DFT results

Formula  Space group  Case  Theory  Remark  DOS within ~0.2 eV of EF [states/eV per atom]
(110) intermetallic V2In surface  I4/mmm  6.7 Å thick  PBEsol  -  1.265
GaAl3N3Sb  P3m1  nanosheet, 1 monolayer  HSE06  doubtful  0.109
(010) intermetallic NiCu2Sn4 surface  C2/m  4.1 Å thick  HSE12  -  0.329
Sc5GeS4  -  thin (110)-oriented layer, thickness ≈ 12 Å, indexed as {210} in the underlying cubic cell  PBEsol  -  0.477